Computed values

BiInO4 (No. 65) by r2SCAN, with faces that a learned potential relaxed and DFT didn't => 5 nm particle formation energy from slabs optimized with a machine learning potential rather than DFT -1.174 eV per atom
CsBa2Nb3O10 (No. 123) by r2SCAN, with faces that a learned potential relaxed and DFT didn't => 5 nm particle formation energy from slabs optimized with a machine learning potential rather than DFT -2.961 eV per atom